* HfNbAg (I4mm, #107): RPA@PBEsol (remark: doubtful: it includes the strain energy of another functional's geometry) formation energy 0.1 eV/atom
* HfTiNi2Ge4 (P4mm): PBEsol bulk modulus B 137 GPa